Simulation summary

* inward hopping of C at the Al termination of NiAl(100), 1.5 C atoms/nm², from its most stable site on the surface to that up to 2.15 Å deep: r2SCAN+rVV10 + harmonic transition-state theory on rescaled rev-vdW-DF2 geometries and vibrations (remark: not checked against measurements; the saddle leads to a state with a displaced host atom) log₁₀(k/s⁻¹) at 200 °C -13.4, log₁₀(k/s⁻¹) at 300 °C -8.7, log₁₀(k/s⁻¹) at 400 °C -5.4
* inward diffusion of Cl at the Si/Ti-terminated Ti5Si3(0001) surface, 2.1 Cl atoms/nm², from its most stable site up to 2.15 Å deep to that 2.15 to 4.3 Å deep: RPBE + harmonic transition-state theory on rescaled rev-vdW-DF2 geometries and vibrations (remark: not checked against measurements; run without spin, though it may be magnetic) log₁₀(k/s⁻¹) at 200 °C -17.2, log₁₀(k/s⁻¹) at 300 °C -12.0, log₁₀(k/s⁻¹) at 400 °C -8.3